compound	case	functional	remark	result
gas-phase ion-pair formation e⁻ + SiPhCl2 → SiCl2⁻ + Ph⁺ + e⁻	-	ωB97M-V//ωB97X-D3(BJ)	not checked against measurements	thermochemical threshold energy at 0 K 9.34 eV
monoclinic HfO2	O self-interstitial adjacent to an O self-interstitial (O(i)–O(i)), charge +1, spin 1/2, about C1 symmetry, nucleus: Hf with 8 O at 2.08 to 2.26 Å, 2.21 Å from the atom with the most spin	DD-PBE0 on HSE06 geometries	-	net spin on the atom (in its Voronoi cell) -0.010 electrons
dissociative electron capture by gaseous RuHCl to give RuCl⁻ and atomic hydrogen	-	r2SCAN-D4//ωB97X-D3(BJ)	not checked against measurements; a ground state's spin is unsure	thermochemical threshold energy at 0 K 1.06 eV
(101)-oriented α-cristobalite SiO2 capped with 4.9 NH2 per nm² of surface	reaction aniline → NHPh* + H* (by N-H scission, opening one of the surface's Si-O bonds), 1.63 nm² cell	ωB97M-V//r2SCAN+rVV10	not checked against measurements; the slab has a lower form; the surface is metastable, as it has a lower form	reaction energy (from the separated reactants to the adsorbed products) 0.78 eV
SiGe (F-43m) with Bi on 6.25% of the Ge sites (1.5×10²¹ cm⁻³)	ordered alloy, periodic array of neutral dopants, at the undoped r2SCAN lattice, no spin-orbit coupling	TASK on r2SCAN geometries	the same calculation in HSE06 missed its lab check	computed change in the band gap (undoped host with as many electrons in jellium) -0.048 eV
Si	substitutional N atom adjacent to interstitial O (N(Si)–O(i)), charge 0, spin 1/2, about C1 symmetry, nucleus: Si with 4 Si at 2.35 to 2.36 Å, 5.81 Å from the atom with the most spin	HSE06	the isotropic part lacks core polarization	principal ²⁹Si hyperfine value (smallest in size) -15.4 MHz; principal ²⁹Si hyperfine value (middle in size) -15.9 MHz; principal ²⁹Si hyperfine value (largest in size) -21.8 MHz
freestanding anatase (I41/amd) TiO2 (112) slab with 6 cation layers	with 1 × (O added as a peroxide) on each face per 29 Å² cell	r2SCAN+rVV10	not checked against measurements; the k-mesh can miss a band edge	electron affinity (from the bulk band edge, mean of both faces) 5.71 eV
H_i in a melt-quenched a-InGaZnO4 model, dT/dt = -270 K/ps during the quench	charge -1, as a hydroxyl whose O is bonded to Ga at 1.92 Å, Zn at 2.01 Å, In at 2.50 Å, with the next O 1.97 Å from H	r²SCAN	a learned potential made the glass; this method's wavenumbers just missed their lab check	harmonic O-H stretch wavenumber 3612 cm-1; O-H bond length 0.971 Å; Bader charge of H 0.59 e
amorphous In-Ga-Zn-O (In:Ga:Zn = 1:1:2)	O atom (bonded to 2 Ga and 2 Zn; 3.61 Å from the defect) at an O vacancy holding two H (charge +2; as one H on metal and a hydroxyl; the missing O was bonded to 1 In and 3 Zn; nearest metals Zn at 2.0 Å, Zn at 2.0 Å, In at 2.1 Å, Zn at 2.4 Å and Zn at 3.6 Å)	HSE06 on r2SCAN geometries	such values missed their lab check; a learned potential made the glass	quadrupole coupling C_Q of ¹⁷O 2.13 MHz
Ta(CF3)F3⁺ (rearranged) + F dissociation channel of gas-phase Ta(CF3)F4⁺	-	ωB97M-V//ωB97X-D3(BJ)	not checked against measurements	dissociation energy at 0 K 2.76 eV
aqueous conversion of [RuO(HO2)(O2)(OH)(H2O)] (trigonal bipyramidal, triplet, ligand bound by 2 O, protonated at O) to [RuO(O2)2(H2O)3] (octahedral, triplet, ligand bound by 2 O)	balanced by liquid water; ligand, in any protonation state: peroxide	r2SCAN-D4/SMD//B3LYP-D4 with no outer waters	not checked against measurements; a ligand is largely a radical, so the oxidation state is only formal	standard Gibbs energy change at 25 °C 71.7 kJ/mol
a-In-Ga-Zn-O (In:Ga:Zn = 5:1:6) containing an O_i defect	at a site where it rests at charge 0 as a peroxide ion, with O bonded to Zn at 2.15 Å, In at 2.26 Å, Zn at 2.45 Å, and O bonded to Zn at 2.01 Å, In at 2.23 Å, Ga at 2.32 Å	r²SCAN	a learned potential made the glass; not checked against measurements, and a related check on crystals missed; a single hole may be bound too weakly; one site in one model; includes a lasting rearrangement of the glass	transition level below conduction band (0/-1) 0.11 eV; transition level below conduction band (-1/-2) 0.49 eV; transition level above valence band (0/-1) 0.91 eV; transition level above valence band (-1/-2) 0.53 eV